Task: estimate the DFT-r2SCAN result for C on Si's site next to interstitial Cu in α-quartz SiO2 [P3221] (charge +2, C1 symmetry, atom: the defect's C, with 3 O as neighbours).
Answer: on-site force constant (stiffest axis, with all other atoms held) 76.7 eV/Å², on-site force constant (middle axis, with all other atoms held) 67.9 eV/Å² and on-site force constant (softest axis, with all other atoms held) 18.8 eV/Å²

Q: What does r²SCAN on HSE06 geometries give for W on In's site next to a vacancy of Zn in InGaZnO4 [P2/m] (Ga and Zn ordered in rows, charge +2, spin 1/2, on the In site with 6 O at a mean 2.19 Å, about C1 symmetry, nucleus: O with 1 Ga at 1.87 Å and 1 Zn at 2.00 Å, with the most spin) (remark: not fully relaxed; in a test radical the isotropic part was over 25% off the all-electron value)?
A: The isotropic ¹⁷O hyperfine coupling a is -94.8 MHz and the axial ¹⁷O hyperfine coupling b (A∥ = a + 2b) is -119 MHz.

Q: What does transition-state theory on r²SCAN+rVV10 give for a single Cu adatom on Mo(110) under 3% of biaxial compression (remark: not checked against measurements)?
A: The rate per path of hopping in the easiest direction (25 °C) is 7.6e+07 s⁻¹, the rate per path of hopping in the easiest direction (100 °C) is 5.3e+08 s⁻¹, the rate per path of hopping in the easiest direction (250 °C) is 4.8e+09 s⁻¹ and the rate per path of hopping in the easiest direction (400 °C) is 1.6e+10 s⁻¹.

Task: estimate the a mean-field microkinetic model on optB88-vdW//rev-vdW-DF2 (worse than guessing on published processes) result for thermal ALD of NiSi on Ni/Si-terminated NiSi(111) from Ni(iPr-amd)2, then SiH3CH3 (doses: 10 Pa for 2 s then 100 Pa for 10 s, with 5 s purges, iPr-amd: N,N'-diisopropylacetamidinate) (remark: this model missed its lab check; growth from the precursor alone may be false; the precursor already loosens a ligand as it lands; the model has no sink for the precursor's carbon, so any that stays limits growth; no growth of NiSi, with solid C favoured; that may be false, as this functional puts deposition too far uphill).
Answer: net Ni growth per cycle (200 °C) 0.00 atoms/nm², net Si growth per cycle (200 °C) 0.00 atoms/nm², net Ni growth per cycle (400 °C) 0.00 atoms/nm² and net Si growth per cycle (400 °C) 0.00 atoms/nm²